Simulation summary

compound  space group  method  remark  result
NaDyCu2F8  I422  HSE06  4f moments left out  maximum magnitude of the atomic-sphere moment μ(Cu) 0.82 Bohr magnetons
promethium neptunium oxide PmNpO4  P4/mbm, #127  r2SCAN  -  Np–O nearest-neighbor distance 2.11 Å; Pm–O nearest-neighbor distance 2.42 Å
yttrium copper oxide Y2CuO4  I4/mmm, #139  r2SCAN  -  basal-plane hole effective mass 0.32 m_0
lithium promethium terbium selenide Li3Pm2TbSe6  C2/m, #12  r2SCAN  4f levels left out  computed smallest direct gap 2.32 eV
MgHfWO6  P42nm  r2SCAN+SOC  -  VB spin splitting 0.00 meV; conduction band spin-splitting energy 21 meV
cesium copper sulfide CsCu3S2  P-3m1, #164  r2SCAN+rVV10  -  energy above hull (E_hull) 15 meV per atom; energy of cohesion 3.81 eV per atom; ρ_calc 4.09 g/cm³
Cu2MnGa  Fm-3m  r2SCAN  -  net magnetic moment μ 0.97 μB/atom
intermetallic CoPd2Cu  R3m, #160  r2SCAN  -  computed band gap 0.00 eV
NaAu(IO3)4  P1, #1  r2SCAN  -  Pugh's ductility index (B/G) 1.52; longitudinal speed of sound 2.81 km s⁻¹; sound velocity vT (shear mode) 1.66 km s⁻¹; average speed of sound 1.84 km s⁻¹; Debye temperature θD 219 K; κL,min 0.55 W/(m K)
aluminum chromium oxide Al3CrO6  Pc, #7  r2SCAN+U  -  elastic tensor component C11 453 GPa; elastic tensor component C12 131 GPa; elastic tensor component C13 154 GPa; elastic tensor component C22 468 GPa; elastic tensor component C23 170 GPa; elastic tensor component C33 421 GPa
intermetallic Ti4NbRh3  P4/mmm, #123  r2SCAN  -  reflectivity at 450 nm 48 %; reflectivity at 550 nm 50 %; reflectivity at 633 nm 52 %; reflectivity at 650 nm 54 %
MgZnTeSe  R3m  GW (G0W0@r2SCAN)  -  computed band gap 3.09 eV
sodium protactinium uranium selenide Na3PaU2Se6  C2/m, #12  r2SCAN+rVV10  -  Pa 6d orbital occupancy per atom 2.5; Pa 5f orbital occupancy per atom 1.8; occupied Pa 5f band center relative to the Fermi level -1.21 eV; U 6d orbital occupancy per atom 2.3; U 5f orbital occupancy per atom 3.0; occupied U 5f band center relative to the Fermi level -1.00 eV
Sr2AuGa3  Pmm2  r2SCAN  -  volume 25.6 A^3/atom
intermetallic Zr3TiCo3  C2/m, #12  r2SCAN  -  Ti–Co nearest-neighbor distance 2.30 Å; nearest-neighbour Co–Co distance 2.31 Å; Zr–Co nearest-neighbor distance 2.62 Å
intermetallic Zr6Ru5Pd  Immm, #71  r2SCAN  -  unscreened Drude plasma energy 3.60 eV; smallest principal value of unscreened ħω_p 3.49 eV; lowest plasmon energy 11.66 eV; solar absorptance of an opaque sample 43 %; T_lum (film thickness 10 nm) 27 %; hyperbolic bandwidth 0.00 eV